Simulation summary

Within HSE06 on r²SCAN geometries, a Zn atom (bonded to 4 O; to 5 O without the defect; 2.33 Å from the defect) at an O vacancy holding one H (charge +1; as H on metal; the missing O was bonded to 1 In and 2 Zn; nearest metals Zn at 2.0 Å, In at 2.1 Å, Zn at 2.3 Å, Ga at 2.8 Å and Ga at 3.0 Å) in non-crystalline InGaZnO$_{4}$ (remark: such values missed their lab check; a learned potential made the glass) is found to have a ⁶⁷Zn NQCC (C_Q) of -16.4 MHz.